Crystal, Space group, Case, Theory, Density of states N(E) averaged over approximately EF ± 0.4 eV [states/eV per atom]
tetragonal MgPtAl5, "P4/mmm, tetragonal", "neutral Al_Mg, 28 atoms per supercell", OFR2, 0.341
CaF2-type platinum dialuminide, -, "Zn_Pt, 25% Zn doping", DFT (PBEsol), 0.353
orthorhombic Mg14YSn, "Amm2, orthorhombic", -, DFT (PBEsol), 0.476
FeAl6, Cmcm, "Si substituting for Al (site 1 of 3), 1 in 24", hybrid DFT (HSE06), 0.243